Task: estimate the r²SCAN result for triclinic Cs3Mo6O38P10 (P-1, #2).
Answer: spin-wave stiffness 33 meV Å² and exchange stiffness 0.20 pJ/m

Q: What does r²SCAN give for CoNi2Al3 (P4/mmm)?
A: The spin-wave stiffness is 818 meV Å² and the exchange stiffness is 4.4 pJ/m.